Simulation summary

O interstitial near the Ge(001) interface with Al₂O₃, 1.5 Å into the Ge from interface 2, the lower (001) face of Ge against Al2O3, bonded to 2 Ge at charge 0, bonded to 1 Al + 2 Ge at charge -2 / TASK (remark: one site in one model; one charge is only metastable; not converged with the cell's size; the same calculation in HSE06 missed its lab check) / trap energy E_T − E_V for the 0/-1 transition, referenced to the Ge valence band: 1.25 eV / trap energy E_T − E_V for the 0/-2 transition, referenced to the Ge valence band: 0.89 eV
clean m-HfO₂(001), surface Hf atom (bonded to 5 O, and to O of the adsorbate; 0.8 Å below the adsorbate-free surface's top heavy atom) beside intact adsorbed N2O, coverage 0.95 per nm² / PBEsol ΔSCF on r2SCAN+rVV10 geometries (remark: its lab check passed, but had no case like this; the surface is metastable, as it has a lower form; its calibration, in a metal, may not carry over; less sure for a transition metal in a compound) / binding energy E_b of the hafnium 4f7/2 level with respect to the vacuum level of the surface without adsorbates (calibrated to one measured line): 21.84 eV
third transition state in the aqueous cleavage of the Si-O bond of Si(OH)₂F-OSiH₃ (a cluster model of SiO₂) by water, 4 further explicit waters, in pure water, associative path; at this point: H transfer / ωB97M-V/SMD//B3LYP-D4 / Wiberg bond index (WBI) for the Si-O bond to the departing group: 0.41 / charge of the central Si in Knizia's intrinsic atomic orbital scheme: 1.92 e / IAO partial charge of the leaving oxygen atom: -0.90 e
amorphous Ta72Si18N10, melt-quenched, atoms at rest / LDA + Kubo-Greenwood on PBEsol geometries (remark: the same calculation in r2SCAN missed its lab check on glasses; quenched so fast that a real film may be bonded otherwise; a learned potential made the glass) / residual resistivity: 172 micro-ohm cm
substitutional Pt on the Ta site in amorphous Ta₇₅Si₂₅, mean over sites / r2SCAN meta-GGA (remark: a learned potential made the glass) / atoms-in-molecules (AIM) charge on Pt: -1.82 e / Bader atomic volume of Pt: 21.5 Å³ / Pt magmom: 0 μ_B / distance from Pt to its nearest neighbor: 2.39 Å
wurtzite ZnO, silicon incorporated on the zinc sublattice paired with tin incorporated on the zinc sublattice, charge +2, Cs symmetry, local vibrational mode: the 3rd highest of 6 / r2SCAN meta-GGA (remark: its lab check passed, but had no case like this) / Δω_harm (²⁸Si→³⁰Si at defect Si): -11.6 1/cm
H interstitial in an amorphous In-Sn mixed oxide (In:Sn = 9:1 by moles of metal), mean over O sites bonded to 4 In / r2SCAN meta-GGA (remark: a learned potential made the glass; not checked against measurements) / energy offset from the mean O site, q = +1: 0.05 eV
gaseous P(NHMe)3⁺, doublet, cation of: tris(methylamino)phosphine / ωB97X-D3(BJ) / zero-point vibrational energy: 4.547 eV
amorphous InGaZnO_x (In/Ga/Zn molar ratio 1/1/4), O atom (bonded to 4 Zn; 3.47 Å from the defect) at an O vacancy (charge 0; the missing O was bonded to 1 In and 2 Zn; nearest metals Zn at 1.6 Å, Zn at 1.7 Å, In at 1.8 Å, Zn at 2.8 Å and In at 3.0 Å) / HSE06 on r2SCAN geometries (remark: such values missed their lab check; a learned potential made the glass) / C_Q (e²qQ/h) of ¹⁷O: -0.97 MHz
HfZrO4 [Pc], Rh on Hf's site, polar orthorhombic phase, Hf and Zr in alternate (001) planes, charge -2, spin 1/2, about C1 symmetry, nucleus: O with 1 Hf at 2.13 Å, 1 Rh at 2.13 Å and 2 Zr at 2.15 to 2.22 Å, 2.13 Å from the atom with the most spin / r2SCAN on HSE06 geometries / nuclear quadrupole coupling constant of ¹⁷O: -1.98 MHz / spin-up minus spin-down electron count in the atom's Voronoi cell: 0.003 electrons
H-saturated Ge(100)-(2×1) dimer surface, one H per dimer atom, reaction Ge-H* + Ti(OiPr)4 → Ge-Ti(OiPr)3* + iPrOH (ligand exchange on a hydrogen-ended surface), 1.28 nm² cell / RPBE//r2SCAN+rVV10 (remark: not checked against measurements) / E_ads before reaction (negative = bound): 0.50 eV / overall reaction energy, from separated reactants to separated products: 0.69 eV / E(adsorbed products) − E(separated reactants), before desorption: 1.37 eV / desorption energy of the gaseous product: -0.68 eV
α-cristobalite SiO₂(101) at a surface fluorine density of 4.9 nm⁻², ligand transfer F* + CH3OH → OCH3* + HF, which hands OCH3 to a top Si atom (originally bonded to 3 O and 1 F), 1.63 nm² cell / transition-state theory on HSE06-D3(BJ)//r2SCAN+rVV10 (remark: r2SCAN+rVV10 missed its lab check on barriers) / lg(r/s⁻¹) per free surface site at 150 °C, starting from the gas at a pressure of 1 Torr: -8.8 / lg(r/s⁻¹) per free surface site at 250 °C, starting from the gas at a pressure of 1 Torr: -6.9 / lg(r/s⁻¹) per free surface site at 350 °C, starting from the gas at a pressure of 1 Torr: -5.6 / log10 of the unimolecular rate constant in s⁻¹ at 150 °C, adsorbed state to transition state: -1.9 / log10 of the unimolecular rate constant in s⁻¹ at 250 °C, adsorbed state to transition state: 0.7 / log10 of the unimolecular rate constant in s⁻¹ at 350 °C, adsorbed state to transition state: 2.4
the reaction NiCl2(g) + 2/3 NH3(g) → Ni(s) + 1/3 N2(g) + 2 HCl(g) / r2SCAN+rVV10//rev-vdW-DF2 (remark: this method missed its lab check, putting depositions too far uphill) / ΔE_elec of reaction: -0.41 eV / Δ_rG at 200 °C, p_i = 1 bar for every gas: -0.84 eV / Δ_rG at 300 °C, p_i = 1 bar for every gas: -0.89 eV / Δ_rG at 400 °C, p_i = 1 bar for every gas: -0.94 eV
gas-phase dissociative electron attachment e⁻ + SeMe(OSiMe3) → Se(OSiMe3)⁻ + CH3 / ωB97M-V//ωB97X-D3(BJ) (remark: not checked against measurements) / thermochemical threshold at 0 K: 0.54 eV
gas-phase adduct of WO(NH₂)F₃ with NH₃ preceding protonolysis to WO(NH₂)₂F₂ and HF, singlet / PBE0-D3(BJ)//ωB97X-D3(BJ) (remark: not checked against measurements) / ΔH_298 with respect to the isolated reactants: -94.1 kJ/mol
ZB InP, nitrogen incorporated on the phosphorus sublattice paired with a hydrogen interstitial defect, charge 0, C3v symmetry, local vibrational mode: the 2nd highest of 4, a bend or wag of H across its bond to N, 2-fold degenerate / PBEsol at r2SCAN's lattice / harmonic vibrational frequency (64-site supercell, single k-point): 833 1/cm
Si-H bond cleavage of cluster SiH(GeH₃)₂-H (SiGe model) by H2O(aq) helped by NH₃, 3 further explicit waters, etchant at 1 mol/L, associative path / ωB97M-V/C-PCM//B3LYP-D4 (remark: this method missed its lab check; rough, as its top isn't a saddle) / ΔG‡ at 25 °C (maximum rise in G from the reactants or any prior minimum): 110.0 kJ/mol / log10(k_Eyring/s⁻¹) per bond at 25 °C with 1 mol/L etchant: -6.5
zinc-blende GaP [F-43m], Ti on Ga's site, charge 0, spin 1/2, about D2 symmetry, nucleus: Ti with 4 P at 2.42 to 2.43 Å, part of the defect and with the most spin / PBEsol on HSE06 geometries (remark: transition-metal guests' couplings missed their lab check; another electronic state than HSE06's; the orbital term is left out, and may be large) / axial component of the ⁴⁷Ti hyperfine tensor, (A∥ − a_iso)/2: -3.40 MHz
B₄C [Cm], tellurium incorporated on the carbon sublattice, on the 2a site with 6 B neighbours at a mean 1.74 Å / DD-RSH-CAM (remark: a further charge may be stable) / maximum stable charge state: 2 e / minimum stable charge state: -2 e
polar o-Hf₀.₅Zr₀.₅O₂ with 3.12% of the cations replaced by Ba and 1.56% of the O sites left vacant as compensation, (001) film at -3% biaxial strain, one quasi-random Zr16Hf15BaO63 cell, uniform polarization reversal with the polar and spacer layers swapping roles / r2SCAN+rVV10 (remark: not checked against measurements) / switching barrier E_b: 86.8 meV per formula unit / energy difference between the reversed and initial states at fixed dopant positions: 43.8 meV per formula unit / P_s along c (ΔP/2): 58.6 μC/cm²
OSG (SiCOH) with one methyl group per Si atom (modeled as Si₂₂C₂₂O₃₃H₆₆), reaction Si-CH3 + CH3OH → Si-OCH3 + CH4 of one molecule with one Si-CH3 bond, at the bond with the lowest transition state found / r2SCAN+rVV10 (remark: barely checked against measurements; the glass is a bond-switching model; probably about 0.2 eV too low, to judge by coupled cluster on molecules) / E_a (from the molecule's lowest state next to the bond): 1.82 eV
the aqueous cleavage of the Si-H bond of Si(OSiH3)2(SiH3)-H (a cluster model of silicon's native oxide) by OH⁻ with N(CH3)4⁺, 3 further explicit waters, etchant at 1 mol/L, its parts already together, an alternative to the lowest path found, associative path / PBE0-D3(BJ)/SMD//B3LYP-D4 (remark: this method missed its lab check) / ΔG‡ at 25 °C (maximum rise in G from the reactants or any prior minimum): 35.0 kJ/mol
zircon (ZrSiO₄), yttrium incorporated on the zirconium sublattice, charge 0, spin 1/2, about C1 symmetry, nucleus: O with 1 Si at 1.66 Å and 2 Zr at 2.22 to 2.29 Å, 2.32 Å from the atom with the most spin / HSE06 hybrid DFT (remark: the defect's images may have set the spin's place) / isotropic ¹⁷O hyperfine constant A_iso: -49.3 MHz / A_dip(¹⁷O) (A∥ = A_iso + 2A_dip): -55.2 MHz / spin-up minus spin-down electron count in the atom's Voronoi cell: 0.333 electrons / s-orbital spin population in the atom's PAW sphere: 0.008 electrons / p-orbital spin population in the atom's PAW sphere: 0.287 electrons
Si(001)-(2×1) with SB steps having rebonded edges and H passivation away from the reaction site, reaction Cl* + H* → HCl(g) (recombinative desorption) at the two atoms of the upper terrace's last dimer (Si-Cl and Ge-H), 4.73 nm² cell / rev-vdW-DF2//r2SCAN+rVV10 (remark: r2SCAN+rVV10 missed its lab check on barriers; no saddle was found) / reaction barrier: 2.33 eV